First-principles data

WO3 in Pm-3m, -2.4% uniaxial strain along [111]
functional: DFT (LDA)
calculated band gap: 0.50 eV
experiment: unstrained WO3 (γ, monoclinic I): band gap 2.6 eV (298 K)

Si5GeN8 in Cc, -2.4% uniaxial strain along [100]
functional: GFN1-xTB (tight binding)
calculated band gap: 4.06 eV